We ran r²SCAN+rVV10 on Ba2YAlS5 (space group Cmc2_1) (calculated at 600 K) and found that its median mean free path Λ of thermal energy carriers is 13 nm, its median group velocity of heat-carrying phonons is 2.1 km/s and its median lifetime of heat-carrying phonons is 6.0 ps.
When NiAs-type BaO (space group P6_3/mmc) (calculated at 300 K) is calculated with r2SCAN, the median mean free path Λ of thermal energy carriers is 8.9 nm, the median group velocity of heat-carrying phonons is 2.3 km/s and the median lifetime of heat-carrying phonons is 4.1 ps.
When K3AsS3 (space group P2_13) (calculated at 300 K) is calculated with r²SCAN+rVV10, the median mean free path Λ of thermal energy carriers is 9.4 nm, the median group velocity of heat-carrying phonons is 1.9 km/s and the median lifetime of heat-carrying phonons is 3.7 ps.
When Al2CrS4 (space group P-1) (at 300 K) is calculated with r2SCAN, the median mean free path Λ of thermal energy carriers is 4.7 nm, the median group velocity of heat-carrying phonons is 3.0 km/s and the median lifetime of heat-carrying phonons is 1.7 ps.
We ran r2SCAN on CuAl5S8 thiospinel (calculated at 300 K) and found that its median mean free path Λ of thermal energy carriers is 93 nm, its median group velocity of heat-carrying phonons is 3.9 km/s and its median lifetime of heat-carrying phonons is 22 ps.
We ran r2SCAN on magnesite (MgCO3) (space group R-3c) (at 600 K) and found that its median mean free path Λ of thermal energy carriers is 9.1 nm, its median group velocity of heat-carrying phonons is 4.1 km/s and its median lifetime of heat-carrying phonons is 2.2 ps.
When Ti(PO4)F (space group C2/c) (calculated at 600 K) is calculated with r2SCAN, the median mean free path Λ of thermal energy carriers is 6.8 nm, the median group velocity of heat-carrying phonons is 3.7 km/s and the median lifetime of heat-carrying phonons is 1.9 ps.
We ran r2SCAN on rhombohedral LaAlO3 (space group R-3c) (at 600 K) and found that its median mean free path Λ of thermal energy carriers is 1.7 nm, its median group velocity of heat-carrying phonons is 3.6 km/s and its median lifetime of heat-carrying phonons is 0.46 ps.